Simulation summary

- quartz (SiO2) (P3_221, trigonal), helium interstitial (He_i), in the lowest form on its migration path: r2SCAN meta-GGA (remark: not checked against measurements) relaxation volume ΔV_rel of the 0 charge state 9.9 Å^3
- Co (P6_3/mmc, hexagonal), decohesion at a (0001) layer of nickel atoms substituting for cobalt, 4.78 Ni per nm² or 1 per 4 primitive cells of the plane, neutral cell, cut between atomic planes 1.98 Å apart, with Ni on the relaxed surface after cleaving: DFT (PBEsol) work function Φ (of the face with Ni) 5.10 eV
- vacant oxygen site near the boundary between amorphous Al2O3 and the (-201) face of β-phase Ga2O3, 5.4 Å into the amorphous Al2O3 from interface 2, at a site bonded to 3 Al: TASK (remark: one site in one model; a metastable level in HSE06; not converged with the cell's size; the same calculation in HSE06 missed its lab check) Fermi-level position of the +1/0 charge-state crossover above the β-Ga2O3 VBM 2.91 eV
- wurtzite GaN with Gd on 50% of the cation sites, stress-free, one quasi-random Ga24Gd24N48 cell: r2SCAN+rVV10 mean basal-plane Born effective charge of Ga (⊥ c) 2.74 e, mean Born effective charge of gallium parallel to the c axis 2.81 e, mean basal-plane Born effective charge of Gd (⊥ c) 3.20 e, mean Born effective charge of gadolinium parallel to the c axis 3.53 e, mean basal-plane Born effective charge of N (⊥ c) -2.97 e, mean Born effective charge of nitrogen parallel to the c axis -3.17 e
- Gd- and Ta-codoped o-Hf0.5Zr0.5O2 (Pca2₁), Gd at 3.12% and Ta at 3.12% of the cation sublattice, stress-free, one quasi-random Hf15Zr15GdTaO64 cell, uniform polarization reversal with oxygen crossing the cation planes, through Pbcm: DFT (PBEsol) (remark: the same calculation in r2SCAN+rVV10 missed its lab check; real films switch at far lower fields) forward intrinsic coercive field (maximum-slope estimate from the switching path) 16.7 MV/cm, intrinsic coercive field from the maximum slope of the switching path, backward 17.1 MV/cm
- an adlayer of atomic Br on Al-terminated Al3Ta(110), 1.4 nm² cell: rev-vdW-DF2 (remark: not checked against measurements; the surface itself rearranges; lies above a mixture of thinner and denser layers in rev-vdW-DF2) ΔEf per adsorbate at 7.2 nm^-2 vs. Br2(g), mean -1.91 eV
- amorphous oxide with a metal composition of In:Ga:Zn = 1:2:1, Zn atom (bonded to 4 O; to 5 O without the defect; 1.81 Å from the defect) at an O vacancy (charge 0; the missing O was bonded to 1 In, 1 Ga and 1 Zn; nearest metals Ga at 1.6 Å, Zn at 1.8 Å, In at 2.0 Å, Zn at 3.4 Å and Ga at 3.5 Å): HSE06 on r2SCAN geometries (remark: such values missed their lab check; a learned potential made the glass) ⁶⁷Zn quadrupole coupling C_Q (eQV_zz/h) 6.8 MHz
- monoclinic (P21/c) Hf0.5Zr0.5O2 with Al on 6.25% of the cation sites, Sc on 6.25% of the cation sites and compensating vacancies on 3.12% of the O sites, stress-free, one quasi-random Hf14Zr14Al2Sc2O62 cell: DFT-LDA (remark: not checked against measurements) calculated Eg (counting any defect levels) 3.60 eV
- fluorinated w-ZnO(0001) (5.6 bridging F nm⁻²) after O → 2 F substitution at 5.5 O sites nm⁻², removal of one surface atom as ZnF2(g), 1.08 nm² cell: RPBE//r2SCAN+rVV10 (remark: not checked against measurements; an upper bound; the polar slab has an unscreened field) minimum removal energy over the sites sampled, any ligands coming from the surface 2.07 eV
- wurtzite GaN (P6_3mc, hexagonal), iron–vacancy complex (Fe_Ga–V_N), charge 0, spin 2, about Cs symmetry, nucleus: N with 3 Ga at 1.91 to 1.94 Å and 1 Fe at 2.02 Å, 2.02 Å from the atom with the most spin, mean of 2 alike: r2SCAN on HSE06 geometries quadrupolar coupling constant CQ for nitrogen-14 -0.79 MHz, site spin magnetisation (Voronoi-cell integration) 0.086 electrons
- otherwise H-covered Si(001)-2×1, calculated in a cell of four dimers, reaction Cl* + H* → HCl(g) (recombinative desorption) at the two atoms of one dimer (Si-Cl and Si-H), 1.18 nm² cell: RPBE//r2SCAN+rVV10 (remark: not checked against measurements) overall reaction energy, products separated 2.50 eV
- amorphous In-Ga-Zn oxide (In:Ga:Zn = 3:2:1), In atom (bonded to 5 O; 2.58 Å from the defect) at interstitial H (charge +1; as a hydroxyl; nearest metals Ga at 2.4 Å, In at 2.6 Å, Zn at 2.6 Å, Ga at 2.8 Å and In at 3.1 Å): LAK on r2SCAN geometries (remark: such values missed their lab check, which had only other elements; a learned potential made the glass; the sign means little, as η is near 1) ¹¹⁵In quadrupolar coupling constant C_Q -144 MHz
- amorphous In2O3, In atom (bonded to 5 O; 3.35 Å from the defect) at interstitial H (charge +1; as a hydroxyl; nearest metals In at 2.5 Å, In at 2.6 Å, In at 2.7 Å, In at 2.8 Å and In at 3.0 Å): LAK on r2SCAN geometries (remark: such values missed their lab check, which had only other elements; a learned potential made the glass) ¹¹⁵In quadrupolar coupling constant C_Q 299 MHz
- polar orthorhombic (Pca21) HfO2 with Al on 6.25% of the cation sites, Ti on 3.12% of the cation sites and compensating vacancies on 1.56% of the O sites, stress-free, one quasi-random Hf29Al2TiO63 cell, lowest unconstrained path found for polarization reversal in 32 formula units: HSE06 on r2SCAN+rVV10 geometries (remark: not checked against measurements; the saddle is unconfirmed) activation barrier for ferroelectric switching 29.6 meV per formula unit
- a-InGaZnO4 at a low density of 5.53 g/cm³, Zn atom (with a share of the trapped electrons; neighbours O at 1.97, 2.06 and 2.09 Å; nearest metal In at 2.58 Å; 2.43 Å from the defect) at interstitial H (charge -1; as a hydroxyl; nearest metals Zn at 2.4 Å, Zn at 2.5 Å, Zn at 2.7 Å, In at 3.2 Å and Ga at 3.3 Å): r2SCAN meta-GGA (remark: such values missed their lab check; a learned potential made the glass; it may ionize in a larger cell; metals trap two of the electrons, and in HSE06 such forms are almost never as stable as charge +1; includes a lasting rearrangement of the glass) ⁶⁷Zn quadrupole coupling C_Q (eQV_zz/h) 19.4 MHz, asymmetry ηQ of the quadrupole coupling tensor 0.52
- tetragonal P42/nmc Hf0.5Zr0.5O2 with La and P substituting 6.25% and 6.25% of the cations, respectively, stress-free, one quasi-random Hf14Zr14La2P2O64 cell: r2SCAN+rVV10 (remark: the tetragonal cell is distorted, and is tetragonal only on average) density ρ 7.827 g/cm³
- the reaction Ti(C2H5)(CH3)Cl2* → Ti(CH3)Cl2* + C2H5* on Al-terminated γ-TiAl(110): rev-vdW-DF2 (remark: this method puts whole depositions too far uphill) energy of reaction with all species adsorbed separately 0.34 eV
- aluminum-doped Hf0.5Zr0.5O2 in the polar Pca2_1 phase, Al on 6.25% of cation sites with compensating V_O on 1.56% of O sites, clamped to the polar phase's (111) plane at -1% biaxial strain, in its own lowest orientation, one quasi-random Hf15Zr15Al2O63 cell: HSE06 on r2SCAN+rVV10 geometries (remark: not checked against measurements) energy relative to the polar orthorhombic Pca2_1 film 0.0 meV per formula unit
- bare (0001)-oriented ruthenium surface, C atom (in C9H15Pt; bonded to 3 C and Pt) of the adsorbed product of the step Pt(MeCp)Me3 → C9H15Pt* + H* (Pt(MeCp)Me3 dissociates at a C-H bond of the ring's methyl), coverage 0.99 per nm²: PBEsol ΔSCF on r2SCAN+rVV10 geometries (remark: its lab check passed, but had no case like this; the product may have lower forms) BE(C 1s) relative to the Fermi edge with single-line experimental calibration 285.50 eV
- an adlayer of atomic Mo on Mo/Si-terminated tetragonal MoSi2(110), 1.25 nm² cell: rev-vdW-DF2 (remark: not checked against measurements; lies above a mixture of thinner and denser layers in rev-vdW-DF2) adsorbate formation energy averaged over the layer, 3.2 nm⁻², taking Mo(s) as the zero of energy for Mo 1.28 eV, adsorbate formation energy averaged over the layer, 5.6 nm⁻², taking Mo(s) as the zero of energy for Mo 1.18 eV, adsorbate formation energy averaged over the layer, 7.2 nm⁻², taking Mo(s) as the zero of energy for Mo 1.06 eV, adsorbate formation energy averaged over the layer, 8.8 nm⁻², taking Mo(s) as the zero of energy for Mo 1.02 eV, adsorbate formation energy averaged over the layer, 11.2 nm⁻², taking Mo(s) as the zero of energy for Mo 0.88 eV, adsorbate formation energy averaged over the layer, 12.8 nm⁻², taking Mo(s) as the zero of energy for Mo 0.81 eV
- reaction Ti(CH3CH(CH3)O)4* → Ti(CH3CH(CH3)O)3(CH3C(CH3)O)* + H* on Al-terminated Al3Ti(110): rev-vdW-DF2 (remark: this method missed its lab check) activation energy (Ea) relative to the adsorbed reactant state 1.69 eV, energy of the activated complex relative to the reactant in the gas phase -1.52 eV
- LuRu intermetallic (Pm-3m, cubic), r2SCAN structure: LAK + Boltzmann transport with a constant relaxation time (remark: the same calculation in r2SCAN missed its lab check on Hall coefficients for a constant mean free path) ordinary Hall effect (OHE) coefficient at 295 K (weak field, negative for electrons) 0.568 ×10⁻¹⁰ m³/C
- Si-H bond oxidation by H2O2 in water (SiGe cluster model Si(GeH3)(SiH3)2-H), 3 further explicit waters, etchant at 1 mol/L, one-step oxidation: r2SCAN-D4/SMD//B3LYP-D4 (remark: this method missed its lab check) Gibbs energy change ΔG for forming the prereaction complex from the separated reactants at 25 °C 30.8 kJ/mol, Gibbs free energy of activation relative to the separated reactants at 25 °C (Si–O and H–O forming, Si–H and O–O breaking, 4 H transferred) 100.0 kJ/mol, relative free energy of the product complex (PC) at 25 °C, with the sum of the isolated reactants set to zero -378.7 kJ/mol
- aqueous complexation reaction [In(H2O)6]³⁺ + C3H5O3⁻ = [In(C3H5O3)(H2O)4]²⁺ + 2 H2O, ligand, in any protonation state: L-lactate: ωB97M-V/SMD//B3LYP-D4 with 12 explicit outer waters plus a DLPNO-CCSD(T) correction found without them (remark: the same calculation in ωB97M-V/SMD missed its lab check; the method's mean absolute error on like measurements is 2.3 log units) log10 of the association constant at 25 °C 6.6